DFT results

triclinic Ag5Li7S6 (P1) by hybrid DFT (HSE06) => calculated direct band gap 2.97 eV
MnBO3 (R-3) by hybrid DFT (HSE06) => calculated direct band gap 3.06 eV, volumetric mass density 4.15 g/cm³
rhombohedral calcium zirconium sulfide (R3c) by hybrid DFT (HSE06) => calculated direct band gap 2.44 eV
tetragonal CaSr3BaO5 (I4mm) by hybrid DFT (HSE06) => calculated direct band gap 3.96 eV